First-principles data

Formula	Symmetry	Functional	Result
Y$_{3}$As$_{2}$P	Fddd, no. 70	r2SCAN	shortest Y–P bond length 2.86 Å; shortest Y–As bond length 2.89 Å
Ag2In8Sn	P-1	r2SCAN	shortest Ag–In bond length 2.86 Å; shortest In–Sn bond length 2.99 Å
MgLiNaF$_{4}$	Imma, no. 74	r2SCAN	shortest Mg–F bond length 1.96 Å; shortest Li–F bond length 2.04 Å; shortest Na–F bond length 2.13 Å
ZnCu$_{8}$Ge$_{2}$	Immm, no. 71	r2SCAN	shortest Cu–Ge bond length 2.45 Å; shortest Cu–Zn bond length 2.49 Å; shortest Cu–Cu distance 2.54 Å
Ga$_{2}$AgPt$_{2}$	P4/mbm, no. 127	r2SCAN	shortest Pt–Ga bond length 2.56 Å; shortest Ag–Ag distance 2.82 Å
Nb$_{2}$Po$_{4}$OCl$_{10}$	P$\bar{1}$, no. 2	r²SCAN+rVV10	shortest Nb–O bond length 1.89 Å; shortest Nb–Cl bond length 2.34 Å; shortest Po–Po distance 2.87 Å
Cr$_{2}$SiO$_{6}$	Pnnm, no. 58	r²SCAN+U	shortest Si–O bond length 1.73 Å; shortest Cr–O bond length 1.87 Å
AuK$_{5}$As$_{2}$	P6$_{3}$/mmc, no. 194	r²SCAN+rVV10	shortest Au–As bond length 2.48 Å; shortest K–As bond length 3.27 Å; shortest K–Au bond length 3.28 Å